Simulation summary

| crystal | space group | case | method | result |
|---|---|---|---|---|
| Ni2 Sn1 Y2 | - | (100)-oriented slab, ca. 7 Å thick, in the ordered crystal's own setting | PBEsol+DMFT | max. long-lived d moment (PM state) 0.062 μB; largest instantaneous d-shell magnetic moment 1.007 μB; mass enhancement factor 1.124 |
| C1 Hf2 N2 V1 | P3m1, trigonal | - | PBEsol+DMFT | max. long-lived d moment (PM state) 0.419 μB; largest instantaneous d-shell magnetic moment 1.846 μB; mass enhancement factor 1.370 |
| Ir3RhCo4Al8 | P4/mmm | - | PBEsol+DMFT | max. long-lived d moment (PM state) 0.265 μB; largest instantaneous d-shell magnetic moment 1.359 μB; mass enhancement factor 1.423 |
| Cr2 N5 Ti3(001) | Immm, orthorhombic | 7.3 Å thick film | PBEsol+DMFT | max. long-lived d moment (PM state) 2.309 μB; largest instantaneous d-shell magnetic moment 2.718 μB |
| Al1 Cu3 Ni4 | Pmm2, orthorhombic | tin dopant on an aluminum site, site fraction 1/4 | PBEsol+DMFT | max. long-lived d moment (PM state) 0.179 μB; largest instantaneous d-shell magnetic moment 1.001 μB |
| Mn1 Si2 V1 Y1 | I-4m2, tetragonal | - | PBEsol+DMFT | max. long-lived d moment (PM state) 1.890 μB; largest instantaneous d-shell magnetic moment 2.640 μB |
| Cr1 K1 O8 S2 | P-3, trigonal | - | PBEsol+DMFT | max. long-lived d moment (PM state) 2.943 μB; largest instantaneous d-shell magnetic moment 3.075 μB |
| BaRuPF | P4/nmm | (100) surface, 10.2 Å film | PBEsol+DMFT | max. long-lived d moment (PM state) 0.132 μB; largest instantaneous d-shell magnetic moment 1.434 μB; mass enhancement factor 1.135 |